Computed values

[r2SCAN] Y2ZnSi [P4/mmm], lattice fixed to that of La2ZnSi: mean Fermi velocity = 3.891 10⁵ m/s
[PBEsol] Rb2KAu3Sb2 [R-3m]: volume = 31.5 Å³ per atom
[MACE-MPA-0 (machine-learned potential)] SmNiO3 [Pm-3m], initial structure: P4/mmm: energy relative to the Pm-3m structure = 0.00 meV/atom
[r²SCAN+rVV10] Zr4N2O5 [I4cm]: volume = 11.9 Å³ per atom